{"compound": "tin-doped Hf0.5Zr0.5O2 in the polar Pca2_1 phase, Sn on 6.25% of cation sites", "system": "(001)-oriented film at +2% biaxial strain, single Hf15Zr15Sn2O64 special quasirandom structure", "method": "HSE06 on r2SCAN+rVV10 geometries", "remark": "not checked against measurements", "theoretical band gap (counting any defect levels) [eV]": 5.42}
{"compound": "α-cristobalite SiO2(101) with 4.9 single silanols per nm²", "system": "etch step (*CH2)2(*O)SiF + H2O(g) → (*CH2)2SiF(OH) + *OH (H2O breaking the Si-O back bond; CH2 in place of two of the site's O neighbours), 1.63 nm² cell", "method": "transition-state theory on HSE06-D3(BJ)//r2SCAN+rVV10 with a ωB97M-V cluster correction", "remark": "r2SCAN+rVV10 missed its lab check on barriers", "log₁₀ of the barrier-crossing rate (s⁻¹ per free site) from the gas phase at 25 °C and 1 Torr": -20.1, "log₁₀ of the barrier-crossing rate (s⁻¹ per free site) from the gas phase at 250 °C and 1 Torr": -10.8, "log₁₀ of the barrier-crossing rate (s⁻¹ per free site) from the gas phase at 600 °C and 1 Torr": -5.8, "log10(k/s⁻¹) for barrier crossing from the adsorbed state at 25 °C": -19.7, "log10(k/s⁻¹) for barrier crossing from the adsorbed state at 250 °C": -6.3, "log10(k/s⁻¹) for barrier crossing from the adsorbed state at 600 °C": 0.8}
{"compound": "TSA/clean AlN(10-10)", "system": "coverage 1.08 per nm², reacted: split into Si3NH7 (on N) and 2 × H (on Al), 2 Si-H bonds opened", "method": "r2SCAN+rVV10", "remark": "not checked against measurements; other products may be lower", "adsorption energy of the reacted state relative to the gas-phase molecule (negative if exothermic) [eV]": -5.32}
{"compound": "product complex of the gas-phase abstraction Ni(tmeda)Cl2 + NH2 → Ni(CH3N(CH2)CH2CH2N(CH3)CH3)Cl2 + NH3", "system": "doublet; tmeda: tetramethylethylenediamine", "method": "r2SCAN-D4//ωB97X-D3(BJ)", "remark": "not checked against measurements; spin-contaminated", "H_rel (298 K, separated reactants as zero) [kJ mol⁻¹]": -175.4}
{"compound": "otherwise H-covered Si(110)", "system": "those unreacted Si-H bonds that were held in place (9 per cell) around the step H2O(g) → OH* + H* (at two bonded surface atoms (bare Si and bare Si)), 1.3 nm² cell", "method": "finite-field PBEsol", "remark": "not checked against measurements; each bond is taken as a local mode", "total infrared stretching intensity before the reaction step, polarised perpendicular to the surface [km/mol]": 65}
{"compound": "In-Ga-O in the amorphous phase (In:Ga at. ratio 2:1)", "system": "O atom (bonded to 3 In; 3.15 Å from the defect) at interstitial H (charge -1; as a hydroxyl; nearest metals In at 2.8 Å, In at 2.8 Å, In at 3.0 Å, In at 3.0 Å and In at 3.2 Å)", "method": "HSE06 on r2SCAN geometries", "remark": "such values missed their lab check; a learned potential made the glass; metals trap two of the electrons, and in HSE06 such forms are almost never as stable as charge +1; includes a lasting rearrangement of the glass", "C_Q (e²qQ/h) of ¹⁷O [MHz]": 5.78}
{"compound": "a-HfO2 surface, no adsorbates", "system": "ligand transfer O* + BBr3 → O-BBr2* + Br*, which hands Br to a top Hf atom (originally bonded to 5 O), simulation cell with a 1.19 nm² cross-section parallel to the surface", "method": "r2SCAN+rVV10", "remark": "one patch of a glass that a learned potential made", "d(Br–Hf) of the new bond in the product [Å]": 2.55, "d(B–O) of the new bond in the product [Å]": 1.33}
{"compound": "atomic Cl on the Al-terminated γ-TiAl(110) surface", "system": "indices of the four-atom cell, 1.5 Cl atoms/nm², most stable site", "method": "r2SCAN+rVV10 on rescaled rev-vdW-DF2 geometries", "remark": "the same calculation in rev-vdW-DF2 missed its lab check on pure metals; the slab may have a lower magnetic state", "adsorption energy of Cl from gaseous HCl with release of ½ H2(g), negative for exothermic adsorption [eV]": -1.38}
{"compound": "Ru(10-10) with 4.4 F/nm² on the terrace", "system": "etch step *RuO3 + *F → RuO3F(g) (the Ru is an adatom, and takes F from the terrace), simulation cell with a 0.92 nm² cross-section parallel to the surface", "method": "transition-state theory on rev-vdW-DF2//r2SCAN+rVV10", "remark": "not checked against measurements; its electronic state is in doubt; r2SCAN+rVV10's magnetism here may be an artefact; the products lie above the transition state; the saddle may be that of another motion", "lg(k/s⁻¹) for passage over the barrier at 25 °C": 9.6, "lg(k/s⁻¹) for passage over the barrier at 250 °C": 10.9, "lg(k/s⁻¹) for passage over the barrier at 600 °C": 11.6}
{"compound": "the gas-phase abstraction Pt(CH3)3Cp + O → Pt(CH2)(CH3)2Cp + OH", "method": "transition-state theory with Eckart tunneling on r2SCAN-D4//ωB97X-D3(BJ)", "remark": "not checked against measurements", "log₁₀[k_∞(100 °C)/(cm³ molec⁻¹ s⁻¹)]": -9.2, "log₁₀[k_∞(200 °C)/(cm³ molec⁻¹ s⁻¹)]": -9.2, "log₁₀[k_∞(300 °C)/(cm³ molec⁻¹ s⁻¹)]": -9.2, "log₁₀[k_∞(400 °C)/(cm³ molec⁻¹ s⁻¹)]": -9.4}
{"compound": "the reaction Mo(PhMe)2* → Mo(cyclo[C(CH2)CHCHCHCHCH])(PhMe)* + H* on Mo(110) precovered with 9.1 O per nm²", "system": "1.75 nm² cell", "method": "harmonic transition-state theory on RPBE//rev-vdW-DF2", "remark": "includes a transfer of charge that depends on the cell, and is probably overstated; the barrier may be too high, as the path starts above the reactants' lowest state; the layer rearranges into a higher form than its reference, and a lower one may exist", "log10 of the forward rate coefficient in s⁻¹ at 200 °C": -11.7, "log10 of the forward rate coefficient in s⁻¹ at 300 °C": -7.5, "log10 of the forward rate coefficient in s⁻¹ at 400 °C": -4.5}
{"compound": "zinc-blende AlP", "system": "Ni_i, charge-neutral", "method": "HSE06", "remark": "rough, as an atom is too loosely held to be harmonic", "Ni self-force constant (same in all directions) [eV/Å²]": 1.1}
{"compound": "atomic Ni on NiSi2(111), Si termination, precovered by 15.6 Si per nm²", "system": "1.15 nm² of surface per periodic cell", "method": "optB88-vdW//rev-vdW-DF2", "remark": "the same calculation in rev-vdW-DF2 missed its lab check on clean surfaces", "formation energy with respect to Ni(s) [eV]": 0.01, "adsorption energy relative to that on the clean surface (positive = destabilized) [eV]": 0.24}
{"compound": "In-Ga-O in the amorphous phase (In:Ga at. ratio 1:2)", "system": "O atom (bonded to 2 In and 2 Ga at 1.91 to 2.17 Å), pristine, quenched model 4", "method": "r2SCAN", "remark": "such values missed their lab check; a learned potential made the glass", "C_Q (e²qQ/h) of ¹⁷O [MHz]": -1.64, "asymmetry parameter η of the electric field gradient tensor": 0.46}
{"compound": "GaN(10-10) with NH2 singly capping each uppermost Ga and H singly capping each uppermost N, at an adsorbed HCl loading of 4.1 per nm²", "system": "removal of one surface atom as GaCl3(g), simulation cell with a 0.99 nm² cross-section parallel to the surface", "method": "HSE06//r2SCAN+rVV10", "remark": "not checked against measurements; an upper bound", "E_rem, lowest value among the sites found, any ligands sourced from the surface [eV]": 3.83}
{"compound": "(0001) surface of β-Si3N4 bearing 6.0 OH and 6.0 NH per square nanometer", "system": "band of the Si-O stretch of OH bonded to Si (mixed with the antisymmetric Si-N stretch of NH bonded to two Si; the lower in wavenumber of 2 such; 6 modes per cell), cell covering 1.5 square nanometres", "method": "PBEsol", "average length of the bonds undergoing the stretching vibration [Å]": 1.638}
{"compound": "a bilayer of α-In2Se3-type Al2Se3 (fourfold side down) in AbBcA CbBaC stacking", "system": "sites lettered from the bottom, anions in capitals", "method": "rev-vdW-DF2", "remark": "not checked against measurements; rough, as the gap is nearly or fully closed; sensitive to the choice of valence shells", "E − E(AbBcA BaAcB) [meV per unit cell]": 1.91, "interlayer separation measured between the facing planes of atoms [Å]": 3.260}
{"compound": "free-standing La2O3 (0001) thin film of 6 cation layers (hexagonal, P-3m1)", "system": "indexed on a 3.9 × 3.9 × 6.1 Å cell, 2×2 cell, bare, doped with 1 Hf for La and 1 N for O per 53 Å² cell, dopants in the middle layers", "method": "r2SCAN+rVV10", "remark": "not checked against measurements", "closest Hf···N contact distance [Å]": 1.99, "mean change of the bond vectors well away from the dopants [Å]": 0.07}
{"compound": "4H-SiC", "space_group": "#186", "system": "Ru_Si, 4H polytype, charge +1, spin 1/2, on the hexagonal site of Si, about C1 symmetry, nucleus: Si with 4 C at 1.88 to 1.90 Å, 3.12 Å from the atom with the most spin", "method": "PBEsol on HSE06 geometries", "remark": "sensitive to the k-mesh; the isotropic part lacks core polarization", "²⁹Si isotropic hyperfine coupling constant [MHz]": -7.17, "anisotropic ²⁹Si hyperfine constant b (A∥ = a + 2b) [MHz]": -3.65}
{"compound": "transfer of the cyclo-CH2CHCHCHCHCH ligand from the Rh adatom of Rh(cyclo-CH2CHCHCHCHCH)* to the Rh(211) surface", "method": "harmonic transition-state theory on optB88-vdW//rev-vdW-DF2", "remark": "the same calculation in rev-vdW-DF2 missed its lab check on barriers; an adsorbate's ring lies on the surface, and has nearly left its metal", "log10 of the forward rate coefficient in s⁻¹ at 200 °C": 6.7, "log10 of the forward rate coefficient in s⁻¹ at 300 °C": 7.8, "log10 of the forward rate coefficient in s⁻¹ at 400 °C": 8.5}
{"compound": "amorphous indium gallium zinc oxide with an atomic ratio of In:Ga:Zn = 3:2:1", "system": "Ga atom (bonded to 4 O; 3.85 Å from the defect) at interstitial H (charge -1; as a hydroxyl; nearest metals Ga at 2.3 Å, Ga at 2.6 Å, Zn at 2.6 Å, Ga at 2.7 Å and In at 2.9 Å)", "method": "LAK on r2SCAN geometries", "remark": "such values missed their lab check; a learned potential made the glass; it may ionize in a larger cell; metals trap two of the electrons, and in HSE06 such forms are almost never as stable as charge +1", "⁷¹Ga quadrupolar coupling constant C_Q [MHz]": 11.7}
{"compound": "cubic Y2O3", "space_group": "Ia-3", "system": "F on O's site next to Zr on Y's site, charge +1, spin 1/2, on the Y site with 6 O at a mean 2.28 Å, about C1 symmetry, nucleus: F with 3 Y at 2.29 to 2.42 Å, part of the defect, 2.81 Å from the atom with the most spin", "method": "HSE06", "remark": "in a test radical the isotropic part was over 25% off the all-electron value", "¹⁹F hyperfine A-tensor eigenvalue with the smallest absolute value [MHz]": 128, "middle-magnitude ¹⁹F HFC tensor principal component [MHz]": 128, "largest-magnitude ¹⁹F HFC tensor principal component [MHz]": 166, "A_FC^core(¹⁹F) [MHz]": -5.17}
{"compound": "Sn substituting for Ni at the Σ9 (221)[1-10] symmetric tilt grain boundary in CsCl-type NiAl", "system": "substituting on the most open Ni site, one solute atom per 0.74 nm²", "method": "r2SCAN", "remark": "not checked against measurements", "energy change on moving the solute from a substitutional site in bulk NiAl to the segregation site [eV]": -1.08}
{"compound": "Si vacancy near the SiO2/Si0.5Ge0.5(001) interface (Si0.5Ge0.5 strained to Si)", "system": "Si0.5Ge0.5 side of interface 1, d = 2.2 Å, NN = 2 Ge + 2 Si", "method": "HISS", "remark": "one site in one model; not converged with the cell's size; the same calculation in HSE06 missed its lab check", "thermodynamic charge transition level ε(0/-1) referenced to the Si0.5Ge0.5 valence band maximum [eV]": 0.46}